tetragonal ZrTiSi2Se2 in No. 99 | DFT (r2SCAN) | elastic constant (C11): 242 GPa | elastic constant (C12): 58.8 GPa | elastic constant (C13): 48.2 GPa | elastic constant (C33): 24.8 GPa | elastic constant (C44): 58.7 GPa | elastic constant (C66): 112 GPa
triclinic C26H48Cl2P2Pd in No. 1 | r2SCAN+rVV10 | elastic constant (C44): 8.1 GPa | elastic constant (C55): 7.4 GPa | elastic constant (C66): 4.9 GPa | elastic constant (C14): 0.4 GPa | elastic constant (C15): 0.1 GPa | elastic constant (C16): 1.4 GPa
triclinic C9H9Br3 in No. 2 | r2SCAN+rVV10 | elastic constant (C24): 1.0 GPa | elastic constant (C25): -2.1 GPa | elastic constant (C26): -0.4 GPa | elastic constant (C34): 0.6 GPa | elastic constant (C35): -6.5 GPa | elastic constant (C36): -1.3 GPa
monoclinic Sc6Si2PSe3 in No. 12 | DFT (r2SCAN) | elastic constant (C11): 183 GPa | elastic constant (C12): 35.3 GPa | elastic constant (C13): 37.4 GPa | elastic constant (C22): 153 GPa | elastic constant (C23): 64.5 GPa | elastic constant (C33): 154 GPa
orthorhombic La2RhIrAl4 in No. 38 | DFT (r2SCAN) | elastic constant (C44): 19.8 GPa | elastic constant (C55): 44.6 GPa | elastic constant (C66): 74.8 GPa
orthorhombic La2YZnS5 in No. 36 | DFT (r2SCAN) | elastic constant (C44): 28.2 GPa | elastic constant (C55): 61.2 GPa | elastic constant (C66): 40.8 GPa
monoclinic C4H14CuK2N6O8 in No. 14 | r2SCAN+rVV10 | elastic constant (C46): -3.3 GPa
monoclinic Y3RhSi3 in No. 12 | DFT (r2SCAN) | elastic constant (C11): 189 GPa | elastic constant (C12): 67.3 GPa | elastic constant (C13): 43.8 GPa | elastic constant (C22): 193 GPa | elastic constant (C23): 67.4 GPa | elastic constant (C33): 199 GPa
orthorhombic Al4CO4 (aluminium tetraoxycarbide) in No. 36 | DFT (r2SCAN) | elastic constant (C44): 90.9 GPa | elastic constant (C55): 78.9 GPa | elastic constant (C66): 65.8 GPa
monoclinic Pd5Cu2Au5 in No. 12 | DFT (r2SCAN) | elastic constant (C46): -0.4 GPa
orthorhombic AgZrSnS4 in No. 74 | DFT (r2SCAN) | elastic constant (C11): 104 GPa | elastic constant (C12): 37.5 GPa | elastic constant (C13): 51.7 GPa | elastic constant (C22): 89.4 GPa | elastic constant (C23): 65.4 GPa | elastic constant (C33): 99.4 GPa
monoclinic SiBCNH3Cl5 in No. 11 | r2SCAN+rVV10 (remark: elastically unstable) | elastic constant (C11): 20.0 GPa | elastic constant (C12): 1.6 GPa | elastic constant (C13): 8.7 GPa | elastic constant (C22): 23.4 GPa | elastic constant (C23): 4.2 GPa | elastic constant (C33): 22.1 GPa